- Fe_3 on ML 1T-SnS2, putative global minimum, including any reaction with the surface: r2SCAN+rVV10 (remark: an atom lies within the surface; it reacts with the surface, and a lower structure may well be missing) minimum Fe–Fe distance within the cluster 2.45 angstrom, nearest-neighbour distance to surface S 2.22 angstrom, net Bader charge of the cluster 1.99 e, net Hirshfeld spin moment of the cluster 0.0 μB, adhesion energy of the cluster to the support, without cluster relaxation energy (positive = attractive) 9.81 eV
- single Bi atom adsorbed on Zn(0001): r2SCAN+rVV10 (remark: this method missed its lab check on metal adatoms) atomic adsorption energy with respect to the isolated atom (negative means binding) -1.958 eV
- amorphous Ga2O3, O atom (bonded to 3 Ga; 3.11 Å from the defect) at an O vacancy holding one H (charge +1; as H on metal; the missing O was bonded to 3 Ga; nearest metals Ga at 1.6 Å, Ga at 2.8 Å, Ga at 3.0 Å, Ga at 3.1 Å and Ga at 3.3 Å): DFT (r2SCAN) (remark: such values missed their lab check; a learned potential made the glass) ¹⁷O quadrupole coupling constant (C_Q) 6.08 MHz, η (EFG) 0.07
- (2×1)-reconstructed Si0.5Ge0.5(100) with each dimer atom capped by a single Cl, N atom (in FN; bonded to F, and to Si and Ge of the surface) of reacted NF3 (split into FN (on Ge and Si), F (on Si) and F (on Ge)), surface concentration Γ = 0.82 nm⁻²: PBEsol ΔSCF on r2SCAN+rVV10 geometries (remark: one random arrangement of the alloy; other products may be lower; less sure, as electrons probably drifted into a level that the hole pulls down) N 1s binding energy (referenced to the vacuum level of the adsorbate-free surface, calibrated to one measured line) 404.74 eV